Simulation summary

magnesium selenate (space group #63), element: O, hole: whole / r2SCAN, with a whole hole / O K-edge energy at the first inflection point (full core hole): 531.9 eV / energy of the first absorption maximum at the oxygen K edge in the full-core-hole (FCH) approximation: 532.4 eV / O K-edge XANES first-peak cross section (full core hole): 1.713 Mb / O K-edge XAS energy at maximum intensity, E_max (FCH): 532.4 eV
barium cadmium oxide BaCdO₂ (space group #62), element: O, hole: whole / r2SCAN, with a whole hole / O K-edge energy at the first inflection point (full core hole): 530.1 eV / energy of the first absorption maximum at the oxygen K edge in the full-core-hole (FCH) approximation: 535.4 eV / O K-edge XANES first-peak cross section (full core hole): 0.811 Mb / O K-edge XAS energy at maximum intensity, E_max (FCH): 535.4 eV